[r²SCAN] Cr₃AlMg₂S₈ (R-3m, No. 166), (01-15) surface (remark: may be polar): surface energy γ = 0.86 J m⁻²
[optB86b-vdW] 3R-calcium digermanide: magnetization M = 0.00 μB/atom
[r2SCAN+rVV10] Ba₅Sb₂O₂ (Cc, No. 9), (110) surface: surface energy γ = 0.62 J m⁻²
[r²SCAN] Ga₃RhYGe (I4mm, No. 107), (001) surface: surface energy γ = 0.89 J m⁻²
[r2SCAN+rVV10] CrO₅P (P4/n, No. 85): shear modulus = 47 GPa, E = 110 GPa
[r²SCAN] Nb₂Ba₃O₈ (R-3, No. 148): calculated density = 5.31 g/cm^3, atomization energy per atom = 6.37 eV per atom
[r²SCAN] Mo₂TiB₂ (P4/mbm, No. 127): shear modulus = 204 GPa, E = 493 GPa
[r2SCAN+rVV10] MoY₂Te₃O₁₂ (Pnma, No. 62): calculated density = 5.64 g/cm^3, energy above the convex hull of competing phases = -26 meV/atom, atomization energy per atom = 5.38 eV per atom